Simulation summary

PBE0-D3(BJ) gives gaseous cyclo[C(CH2CH3)(SiI3)CHCHCHCH] a shortest C-H distance of 1.080 Å, a longest C-H distance of 1.09 Å, a shortest C-C distance of 1.350 Å, a longest C-C distance of 1.53 Å, a Si-C distance of 1.92 Å and a shortest Si-I distance of 2.430 Å.
r2SCAN-D4//ωB97X-D3(BJ) gives the gas-phase silylation SiH2Cl2 + SiH2Cl2 → SiH2ClSiHCl2 + HCl (remark: not checked against measurements) a reaction enthalpy at 298 K of 97.9 kJ/mol.
r2SCAN+rVV10 gives the reaction Ni* + 2 Hacac(g) → Ni vacancy holding 2 H + Ni(acac)2(g) at a top Ni atom (originally bonded to 5 O) on clean (100) surface of NiO (in-plane supercell area: 1.38 nm2) (remark: this method missed its lab check on which materials etch; another spin state is close in energy) an overall reaction energy per atom removed of -0.03 eV.
scalar-relativistic CCSD(T) gives an isolated pair of neutral Al and Ti atoms (lowest electronic state found, spin-unrestricted) (remark: unlike r2SCAN's) a net number of unpaired spins (1.8 Å apart) of 1.
PBE0-D3(BJ) predicts that gaseous AsMe2(OtBu) has a dipole moment of 0.47 D, a HOMO energy of -6.58 eV, a theoretical HOMO-LUMO gap of 6.42 eV, a zero-point energy of 523.7 kJ/mol, a standard entropy at 298 K of 450 J/(mol K) and a harmonic wavenumber of the strongest infrared band of 1224 cm-1.
r2SCAN predicts that interstitial H in a stack of amorphous ZrO2 between TiN(001) electrodes (8.4 Å from the electrode's outer plane at interface 1, in the amorphous ZrO2, 8.6×10¹³ per cm²) (remark: one site in one model) has a number of Bader electrons that the electrode gains from the defect of -0.14, a Bader charge of the H atom of -0.56 e and a length of the H atom's shortest bond, to Zr of 1.98 Å.
HSE06 ΔSCF on r2SCAN+rVV10 geometries gives an F atom (bonded to H, and to Hf of the surface; donating an H bond to O) of intact adsorbed HF on hydroxylated monoclinic HfO2(-111), with 2.3 terminal OH and 2.3 bridging OH per nm² (coverage 0.76 per nm²) (remark: its lab check passed, but had no case like this; at best metastable, as a reacted form is lower) a core-level F 1s binding energy (from the vacuum level of the adsorbate-free surface, calibrated to one measured line) of 691.68 eV.
r2SCAN on HSE06 geometries gives Ga on Si's site in 4H-SiC in P63mc (4H polytype, charge 0, spin 1/2, on the hexagonal site of Si, about C1 symmetry, nucleus: Ga with 4 C at 1.98 to 2.06 Å, part of the defect, 2.06 Å from the atom with the most spin) a quadrupole coupling eQVzz/h of ⁶⁹Ga of 23.1 MHz and a net spin on the atom (in its Voronoi cell) of 0.021 electrons.